DFT results

Compound  Space group  Case  Functional  Remark  Result
monoclinic TaNbCl<sub>8</sub>  C2, #5  -  LDA  doubtful: it includes the strain energy of another functional's geometry  formation energy -1.52 eV/atom
ilmenite sodium metaantimonate  -  neutral vacancy on the Sb sublattice, 40-site supercell  PBEsol  -  mean outward shift of the defect site's first shell of neighbours 0.273 Å; largest shift of a host atom 0.398 Å
orthorhombic W<sub>2</sub>MoSi<sub>6</sub>  C222, #21  Ta atom occupying a W lattice site, site fraction 1/8  PBEsol  -  substitution energy -0.59 eV
tetragonal MgAg<sub>3</sub> (100) surface  I4/mmm, #139  6.1 Å thick  PBE  doubtful: it includes the strain energy of another functional's geometry  surface energy 0.88 J/m2
rhombohedral SnGeSSe  R3m, #160  neutral native Sn interstitial, 28-site supercell  HSE06  -  theoretical widest gap near the Fermi level 0.236 eV; theoretical gap between filled and empty levels 0.236 eV
tetragonal CdZnTe<sub>2</sub>  P-4m2, #115  In atom occupying a Zn lattice site, biaxial ε<sub>∥</sub> = -2% on (001), 12.5% In  PBE  doubtful: the moment doesn't fit the electron count, so bands are partly filled on this k-mesh  net spin moment of the cell 0.827 μB; largest spin moment on one atom 0.156 μB
rhombohedral Zr<sub>3</sub>Sn<sub>3</sub>N<sub>8</sub>  R-3m, #166  -  PBE  -  volume 14.0 Å³/atom
beta-trisilicon tetranitride  P6<sub>3</sub>/m, #176  O atom occupying a N lattice site (site 2 of 2), site fraction 1/16  LDA  doubtful: it includes the strain energy of another functional's geometry  substitution energy 1.45 eV